RbAuO₂ (Cmcm, No. 63) was studied in DFT-HSE06, where its calculated minimum direct energy gap equals 3.75 eV, its calculated band gap in the presence of spin-orbit coupling equals 3.33 eV and its calculated lowest direct bandgap including spin-orbit interaction equals 3.79 eV.
Within r²SCAN+rVV10, PbZnSn₂Cl₈ (P1̄, No. 2) is found to have a hole effective mass along a direction 8° from [11̄1] of 1.2 m0, a hole effective mass along a direction 17° from [011] of 2.0 m0 and an effective mass of holes at 21° to the a-axis of 3.1 m0.
PuHfH4 (P4/mmm) was studied in DFT-r2SCAN, where its net magnetic moment μ equals 0.00 μB per atom.
Within r²SCAN shifted to the HSE06 gap, yttrium oxytungstate (P2₁2₁2₁, No. 19) is found to have a refractive index along the a axis at 589 nm of 2.14, a refractive index along the b axis at 589 nm of 2.10 and a c-axis refractive index at 589 nm of 2.11.
Within DFT-r2SCAN, Mg3Ir4Si (I4/mmm) is found to have a reflectivity for light of wavelength 450 nm of 47 %, a reflectivity for light of wavelength 550 nm of 50 %, a reflectivity for light of wavelength 633 nm of 44 % and a reflectivity for light of wavelength 650 nm of 43 %.
BaAu2Ge2 (I4/mmm) was studied in DFT-r2SCAN, where its reflection dip wavelength λ_dip equals 650 nm and its R at the reflectance dip equals 45 %.
In2TeO6 (Pnnm) was studied in r²SCAN shifted to the HSE06 gap, where its refractive index along the a axis at 589 nm equals 1.88, its refractive index along the b axis at 589 nm equals 1.95 and its c-axis refractive index at 589 nm equals 1.92.
Y2PdZn (P4/mmm) was studied in DFT-r2SCAN, where its Y–Pd nearest-neighbor distance equals 3.05 Å and its Y–Zn nearest-neighbor distance equals 3.05 Å.